First-principles data

With r²SCAN, we obtain for NiCo3As3S5 (space group R3) a bulk modulus of 124 GPa.